Simulation summary

Calculations on sodium yttrium oxide (NaYO2) [C2/m, monoclinic] with r2SCAN yield a net magnetic moment μ of 0.00 μB per atom.

With r2SCAN, we obtain for LiZnAlF6 [P2] a net magnetic moment μ of 0.00 μB per atom.

Calculations on LaPdGe [I41md] with PBEsol yield a net magnetic moment μ of 0.00 μB per atom.

With rev-vdW-DF2, we obtain for rubidium cadmium fluoride (Rb2CdF4) [I4/mmm, tetragonal] a net magnetic moment μ of 0.00 μB per atom.

Calculations on magnesium rhodium telluride (MgRh3Te6) [R-3, rhombohedral] with r2SCAN yield a net magnetic moment μ of 0.00 μB per atom.

Calculations on Ac2(AsO3)(AsO4) [Pm, monoclinic] with r2SCAN yield a net magnetic moment μ of 0.00 μB per atom.

With r2SCAN, we obtain for calcium copper silicide (Ca3Cu2Si2) [P-3m1, trigonal] a net magnetic moment μ of 0.00 μB per atom.

Calculations on WO(PO4) [P4/n] with r2SCAN yield a net magnetic moment μ of 0.00 μB per atom.

Calculations on BaAgGe [P63/mmc] with r2SCAN yield a net magnetic moment μ of 0.00 μB per atom.

Calculations on GeS2 [P42/nmc] with r²SCAN+D4 yield a net magnetic moment μ of 0.00 μB per atom.

With HSE06+D3, we obtain for aluminum arsenite (AlAsO3) [R-3, rhombohedral] a net magnetic moment μ of 0.00 μB per atom.

With r²SCAN+rVV10, we obtain for orthorhombic cesium lead bromide a net magnetic moment μ of 0.00 μB per atom.